DFT results

1. Pd2Ba3As2 (Immm): r²SCAN+rVV10 interband ε2 at 0.5 eV 2.3, interband ε2 at 0.75 eV 4.4, interband ε2 at 1 eV 8.9, interband ε2 at 1.25 eV 10, interband ε2 at 1.5 eV 10, interband ε2 at 2 eV 12
2. CuRb2CsO2 (I4/mmm): r²SCAN+rVV10 Vzz(Cs) 11.7 ×10²¹ V/m², (Vxx − Vyy)/Vzz at the Cs site 0.00, absolute value of the nuclear quadrupole coupling constant of cesium 0.973 MHz, highest NQR transition frequency for Cs 0.209 MHz, Vzz(Rb) 5.17 ×10²¹ V/m², (Vxx − Vyy)/Vzz at the Rb site 0.00
3. ZrNp3Na3S8 (R-3m): r²SCAN shifted to the HSE06 gap theoretical excess of the optical onset over the energy gap 0.28 eV, E_onset (direct absorption, α = 10/μm) 1.61 eV, absorption coefficient at 589 nm from direct transitions 18 per μm, theoretical maximum power conversion efficiency of a 0.5 μm thick solar cell from direct absorption 27.2 %
4. ZnNi6Sc12 (Im-3): r2SCAN meta-GGA (remark: metallic, and in good metals electrons carry most of the heat) bulk/shear modulus ratio 2.51, longitudinal sound velocity 5.23 km/s, shear-wave speed cs 2.67 km/s, average elastic wave velocity vm 2.99 km/s, Debye temperature θD 334 K, minimum lattice thermal conductivity 0.83 W/m-K
5. GaNi4La (Cmmm): r2SCAN meta-GGA absolute value of the nuclear quadrupole coupling constant of gallium 24.4 MHz, highest NQR transition frequency for Ga 13.7 MHz
6. CrMnF4 (P21/c): r²SCAN+U density of states effective mass for electrons 0.85 m₀, NC (300 K) 2e+19 per cm³, energy distance to the next-lowest conduction band with the same spin orientation 0.36 eV, hole eff. mass 13 m₀, density of states effective mass of holes 15 m₀, effective density of states in the valence band at 300 K 1.5e+21 per cm³
7. O2BiF6 (P-1): r²SCAN+rVV10 hole effective mass at 6° from the b axis 39 m₀
8. CuPd2Ni (P4/mmm): r2SCAN meta-GGA interband ε2 at 0.5 eV 77, interband ε2 at 0.75 eV 50, interband ε2 at 1 eV 38, interband ε2 at 1.25 eV 31, interband ε2 at 1.5 eV 28, interband ε2 at 2 eV 19
9. In3Pt12Pd (P4/mmm): r2SCAN meta-GGA NN Pd–Pt separation 2.78 angstrom, nearest-neighbour Pt–Pt distance 2.78 angstrom, NN Pt–In separation 2.83 angstrom
10. InIrSr2N (P4/mmm): r2SCAN meta-GGA ħω_p (intraband, unscreened) 4.99 eV, smallest principal value of unscreened ħω_p 4.66 eV, lowest bulk plasmon energy 12.31 eV, negative of the ratio of the real to the imaginary part of the permittivity at 633 nm 1.5, fraction of incident sunlight absorbed by an opaque specimen 35 %, visible light transmittance of a 10 nm film 53 %
11. Ga2Au6Mn (C2/c): r2SCAN meta-GGA absolute local spin moment on Mn including SOC 4.22 μB, total ms (with SOC) 4.33 μB per formula unit
12. RhLa2Ge (P21/m): r2SCAN meta-GGA volume 26 A^3/atom
13. CeHg2In3Br6 (C2/m): HSE06 hybrid DFT theoretical bandgap energy 0.0 eV
14. AgGe2SiP4 (Fmm2): r2SCAN meta-GGA bulk modulus B 75 GPa
15. AgPd2As (P4/mmm): r2SCAN meta-GGA avg. Bader charge (Pd) -0.11 e, avg. Bader charge (Ag) 0.08 e, avg. Bader charge (As) 0.14 e
16. Ni3ScGe2 (P6/mmm): r2SCAN meta-GGA Ge 4p orbital occupancy per atom 3.1, occupied Ge 4p band centre relative to EF -4.41 eV
17. Mn3TiSb2P6O24 (P1): r²SCAN+U shifted to the HSE06 gap index of refraction at 42° to the b-axis for a wavelength of 589 nm 1.91, refractive index at 589 nm nearly normal to the bc plane 1.95, principal index of refraction at λ = 589 nm with vibration direction 43° from c 2.46
18. RhCoY4 (C2/c): r2SCAN meta-GGA site-projected magnetic moment of Co -1.12 μB, site-projected magnetic moment of Rh 0.06 μB
19. ordered Hf0.5Zr0.5Pt (Amm2): r2SCAN meta-GGA ωp 3.85 eV, root-mean-square Fermi velocity 5.35 ×10⁵ m/s, bulk resistivity × electron mean free path 18.5 ×10⁻¹⁶ Ω m², min. plasma freq. 3.29 eV, ħω_p (max) 4.62 eV, ρλ along the most favorable axis 13.4 ×10⁻¹⁶ Ω m²
20. SnAl2Ag8 (C2/m): r2SCAN meta-GGA real part of the dielectric constant at a wavelength of 633 nm -14, imaginary part of the relative permittivity at 633 nm 14
21. InMnAc2O6 (C2/m): r²SCAN+U theoretical direct gap Eg^dir 1.55 eV, theoretical band-gap energy (incl. SOC) 1.02 eV
22. Ga2Pd3Sc (P-3m1): r2SCAN meta-GGA ħω_p (intraband, unscreened) 5.43 eV, smallest principal value of unscreened ħω_p 4.58 eV, lowest bulk plasmon energy 13.44 eV, negative of the ratio of the real to the imaginary part of the permittivity at 633 nm 0.29, fraction of incident sunlight absorbed by an opaque specimen 40 %, visible light transmittance of a 10 nm film 40 %
23. Hg3BaNa4F12 (Im-3): r2SCAN meta-GGA formation energy per atom -2.5 eV/atom
24. Ni5Sr6O15 (R32): r²SCAN+U bulk/shear modulus ratio 2.07, longitudinal sound velocity 5.93 km/s, shear-wave speed cs 3.21 km/s, average elastic wave velocity vm 3.59 km/s, Debye temperature θD 461 K, minimum lattice thermal conductivity 1.3 W/m-K
25. Sc2WRu3 (Cmmm): r2SCAN meta-GGA (remark: metallic, and in good metals electrons carry most of the heat) bulk/shear modulus ratio 1.91, longitudinal sound velocity 5.70 km/s, shear-wave speed cs 3.16 km/s, average elastic wave velocity vm 3.52 km/s, Debye temperature θD 418 K, minimum lattice thermal conductivity 1.1 W/m-K
26. Ta2TiB4 (Immm): r2SCAN meta-GGA volume 10 A^3/atom
27. AlBi2Te2BrCl4 (C2/c): r²SCAN+rVV10 Te 5p orbital occupancy per atom 4.1, occupied Te 5p band centre relative to the VBM -1.82 eV, Br 4p orbital occupancy per atom 5.5, occupied Br 4p band centre relative to the VBM -2.24 eV, Cl 3p orbital occupancy per atom 5.5, occupied Cl 3p band centre relative to the VBM -2.83 eV
28. YTm3Li4S8 (R-3m): r2SCAN meta-GGA effective mass of conduction electrons within the a–b plane 0.48 m₀, electron effective mass along c 0.61 m₀
29. Y2Rh2Ir3B4 (Fmmm): r2SCAN meta-GGA Fermi-level density of states 0.28 per eV per atom
30. Bi2(SeO3)3 (P21/c): r2SCAN meta-GGA average Bader volume of Bi 17.9 Å³, average Bader volume of Se 15.8 Å³, average Bader volume of O 15.0 Å³
31. ordered Na1.5Li0.5PbO3 (C2/m): r2SCAN meta-GGA Vzz(Li) 0.019 ×10²¹ V/m², (Vxx − Vyy)/Vzz at the Li site 0.59, absolute value of the nuclear quadrupole coupling constant of lithium 0.018 MHz, highest NQR transition frequency for Li 0.010 MHz, Vzz(Pb) 7.20 ×10²¹ V/m², (Vxx − Vyy)/Vzz at the Pb site 0.19
32. PaSc2Na3S6 (C2/m): HSE06 hybrid DFT theoretical bandgap energy 0.0 eV